Calculated properties

Task: estimate the RPBE//r2SCAN+rVV10 result for the etch step *Mo + *Br → MoBr(g) (the Mo is an adatom, and takes Br from the terrace) on Mo(110) at a terrace loading of 0.9 Br/nm² (1.12 nm² cell) (remark: not checked against measurements; the open-shell product is less sure).
Answer: reaction energy with the separated products as the final state 4.84 eV and product desorption energy 4.38 eV

Q: What does optB88-vdW//rev-vdW-DF2 give for the reaction CH2NH* → CH2N* + H* on Ni/Si-terminated NiSi(111) (remark: not checked against measurements)?
A: The ΔE$_{rxn}$ (species adsorbed separately) is -0.10 eV.

Task: estimate the r2SCAN+rVV10 result for the reaction MoCl5 → MoCl4* + Cl* on amorphous MoO3 with 4.1 OH per nm² (a model of molybdenum's native oxide) (1.46 nm² cell) (remark: not checked against measurements; one patch of a glass that a learned potential made).
Answer: energy change from isolated reactants to adsorbed products, surface annealed -1.24 eV

Task: estimate the rev-vdW-DF2 on r2SCAN+rVV10 geometries result for the reaction Si-O + HF → Si-F + H-O of one molecule with one Si-O bond in Si$_{27}$C$_{18}$O$_{45}$H$_{54}$ supercell representing low-k OSG (SiCOH) with 2 terminal methyls per 3 Si (at one 1.64 Å bond picked for a low transition state, with the attacked Si bonded to 3 O and 1 C, and the leaving O to 2 Si at an angle of 127° to the bond) (remark: the same calculation in r2SCAN+rVV10 missed its lab check on reaction energies; the glass is a bond-switching model).
Answer: energy of the product minus that of the free molecule plus the empty glass -0.53 eV

Q: What does optB88-vdW//rev-vdW-DF2 give for the reaction Al(N(CH3)2)2(EtCp)* → Al(N(CH3)2)2* + (EtCp)* on Al/Ir-terminated IrAl(110) (remark: this method puts whole depositions too far uphill)?
A: The ΔE$_{rxn}$ (species adsorbed separately) is -0.76 eV.

Q: What does r2SCAN+rVV10//rev-vdW-DF2 give for the reaction Ru(Me-amd)* → Ru(CH3NC(CH3)NCH2)* + H* on Ru(10-15) (Me-amd: N,N'-dimethylacetamidinate) (remark: this method puts whole depositions too far uphill)?
A: The ΔE$_{rxn}$ (species adsorbed separately) is -0.31 eV.

Task: estimate the rev-vdW-DF2 result for the reaction cyclo[CH2CH2CH2CHCH2CH2CHCH]* → cod* + H* on Si-terminated IrSi(011) (axes b < a < c) (cod: 1,5-cyclooctadiene) (remark: not checked against measurements).
Answer: ΔE$_{rxn}$ (species adsorbed separately) 0.40 eV

Task: estimate the optB88-vdW//rev-vdW-DF2 result for the step in which adsorbed Al(C$_2$H$_5$)$_3$ and adsorbed TaF$_5$ react to give adsorbed Al(C$_2$H$_5$)$_3$F and adsorbed TaF$_4$ on Al-terminated Al$_3$Ta(110) (remark: this method puts whole depositions too far uphill).
Answer: ΔE$_{rxn}$ (species adsorbed separately) -0.36 eV

Task: estimate the rev-vdW-DF2//r2SCAN+rVV10 result for the reaction [CHO2]* + Ru(tmm)(CO)3 → [CHO2]Ru(tmm)(CO)2* + CO (Ru(tmm)(CO)3 = tricarbonyl(trimethylenemethane)ruthenium) at a full inhibitor layer of HCOOH (bound by HCOOH + OH* → CHO2* + H2O; 4.1 per nm²) on amorphous SiO$_2$ surface bearing 4.1 OH groups per nm² (1.45 nm² cell) (remark: not checked against measurements; one patch of a glass that a learned potential made; the separated products may be too high; the slab has a lower form).
Answer: reaction energy from the separated reactants to the separated products 1.29 eV

Task: estimate the ωB97M-V//r2SCAN+rVV10 result for the reaction HfCl4 → HfCl3* + Cl* (opening one of the surface's Si-Si bonds) on Si(100)-2×1:Cl, with a single Cl on every dimer atom (1.18 nm² cell) (remark: not checked against measurements).
Answer: ΔE$_{rxn}$ (separated reactants → adsorbed products) 1.60 eV

Task: estimate the rev-vdW-DF2//r2SCAN+rVV10 result for the reaction MoCl5 → MoCl4* + Cl* at a full inhibitor layer of butylphosphonic acid (bound by BuPO3H2 → PC4H10O3* + ½ H2; 5.4 per nm²) on pristine W(110) (1.48 nm² cell) (remark: not checked against measurements; a product has no bond to the surface, and might desorb; other bonds change too).
Answer: ΔE$_{rxn}$ (separated reactants → adsorbed products) -1.08 eV

Q: What does optB88-vdW//rev-vdW-DF2 give for the reaction Al(CH3)2ClI* → Al(CH3)ClI* + CH3* on Al-terminated γ-TiAl(110) (remark: this method puts whole depositions too far uphill)?
A: The ΔE$_{rxn}$ (species adsorbed separately) is -0.12 eV.

Task: estimate the optB88-vdW//rev-vdW-DF2 result for BH$_2$OC(CH$_3$)(CHC(CH$_3$)(O))(a) → BHOC(CH$_3$)(CHC(CH$_3$)(O))(a) + H(a) on copper(111) (remark: not checked against measurements).
Answer: ΔE$_{rxn}$ (species adsorbed separately) 0.35 eV

Task: estimate the RPBE//rev-vdW-DF2 result for bond scission in CH$_2$CHCHCH* yielding CHCHCHCH* + H* on hexagonal MoSi$_2$(10-11) terminated by Si atoms (remark: not checked against measurements).
Answer: ΔE$_{rxn}$ (species adsorbed separately) -0.01 eV

Q: What does rev-vdW-DF2 give for the reaction SiH3Br* → SiH2Br* + H* on Si-terminated C54-TiSi2(111) (remark: not checked against measurements; a pose with a barely broken bond is lower)?
A: The ΔE$_{rxn}$ (species adsorbed separately) is -0.64 eV.

Task: estimate the optB88-vdW//r2SCAN+rVV10 result for the reaction Mo(PhEt)2 → Mo(PhEt)* + PhEt* (Mo(PhEt)2 = bis(ethylbenzene)molybdenum) at a full inhibitor layer of trimethoxy(propyl)silane (bound by Si(nPr)(OMe)3 → SiC5H13O2* + CH3O*; 1.7 per nm²), less one molecule per cell, on clean (100) surface of TiN (1.78 nm² cell) (remark: not checked against measurements; its electronic state is in doubt).
Answer: ΔE$_{rxn}$ (separated reactants → adsorbed products) -1.32 eV